DFT results

Within r2SCAN+rVV10, initially bare a-Al2O3 with 9.9 HF adsorbed per nm² (simulation cell with a 1.11 nm² cross-section parallel to the surface) (remark: a rebuilt layer, which a real surface needn't reach; from a provisional projection; one patch of a glass that a learned potential made; the slab may be too thin) is found to have a mean F-Al ICOHP (added F bonded to 1 Al) of -7.19 eV and a mean F-Al bond order ICOBI (added F bonded to 1 Al) of 0.57.